Simulation summary

## ZrNbN₂ (P4/mmm)
HSE12s results
DOS near EF (about ±0.4 eV): 0.396 states/eV per atom